Simulation summary

Rh(CH<sub>2</sub>CHCH<sub>2</sub>)<sub>3</sub>* + O* → Rh(CH<sub>2</sub>CHCH<sub>2</sub>)<sub>2</sub>(CH<sub>2</sub>CHCH)* + OH* on Rh(111) | harmonic transition-state theory on optB88-vdW//rev-vdW-DF2 (remark: the same calculation in rev-vdW-DF2 missed its lab check on barriers; a lower path, on which other bonds change too, may exist; the barrier may be far too high, as the path may not begin at the reactant's lowest pose) | log10 of the forward rate constant in s⁻¹ at 200 °C, per site at unit coverages 0.5 | log10 of the forward rate constant in s⁻¹ at 300 °C, per site at unit coverages 2.8 | log10 of the forward rate constant in s⁻¹ at 400 °C, per site at unit coverages 4.4